Simulation summary

Calculations on NbMo2Tc (space group #47) (NSP calculation) with r²SCAN yield a density of 10.05 g/cm³, an atomization energy per atom of 6.13 eV per atom and a DOS at EF of 0.405 per eV per atom.

With r2SCAN+U, we obtain for NiHfF6 (space group #148) a density of 5.15 g/cm³ and a signed distance to the hull of all other phases (positive above) of 13 meV/atom.

With r²SCAN, we obtain for BaSi2O2N2 (space group Pbcn) a density of 4.53 g/cm³, a signed distance to the hull of all other phases (positive above) of -6 meV/atom and an atomization energy per atom of 6.08 eV per atom.

With r2SCAN+rVV10, we obtain for LiSc(CN2)2 (space group #60) a density of 2.42 g/cm³, a signed distance to the hull of all other phases (positive above) of -32 meV/atom and an atomization energy per atom of 5.94 eV per atom.

Calculations on LiErTe2 (space group #113) with r2SCAN+rVV10 yield a density of 6.12 g/cm³ and a signed distance to the hull of all other phases (positive above) of 45 meV/atom.

With r²SCAN, we obtain for Mo5AlGe2 (space group #140) a density of 8.99 g/cm³, a signed distance to the hull of all other phases (positive above) of 65 meV/atom, an atomization energy per atom of 5.08 eV per atom and a DOS at EF of 0.55 per eV per atom.

With r²SCAN, we obtain for HfV3C (space group #62) a density of 8.89 g/cm³, a signed distance to the hull of all other phases (positive above) of 100 meV/atom, an atomization energy per atom of 5.94 eV per atom and a DOS at EF of 0.76 per eV per atom.

With r²SCAN, we obtain for β-Al2TiO5 (space group #63) a density of 3.72 g/cm³, a signed distance to the hull of all other phases (positive above) of 23 meV/atom and an atomization energy per atom of 6.55 eV per atom. Experimentally, Al2TiO5 (Cmcm) has a density of 3.73 g/cm³ (298 K).

Calculations on MgNbFe4 (space group #216) with PBEsol yield a density of 7.48 g/cm³, a signed distance to the hull of all other phases (positive above) of 4 meV/atom and a DOS at EF of 0.66 per eV per atom.

Calculations on Pt5ZnSi (space group #123) with r²SCAN yield a density of 16.73 g/cm³, a signed distance to the hull of all other phases (positive above) of 23 meV/atom, an atomization energy per atom of 5.46 eV per atom and a DOS at EF of 0.60 per eV per atom.

Calculations on Zr3Te2S4 (space group P3m1) with HSE06+D3 yield a density of 5.15 g/cm³ and a signed distance to the hull of all other phases (positive above) of 39 meV/atom.

With PBEsol, we obtain for CeCoAl4 (space group Pmma) a density of 5.00 g/cm³, a signed distance to the hull of all other phases (positive above) of 11 meV/atom and a DOS at EF of 1.17 per eV per atom.